PbGeSi6C6Sn2 in Pm by PET-OMAD-S (machine-learned potential) (remark: doubtful: the cell and its end members may not have kept one structure) → energy of mixing from GeSi3C3Sn and PbSi3C3Sn in the Pm structure 7.609 meV/atom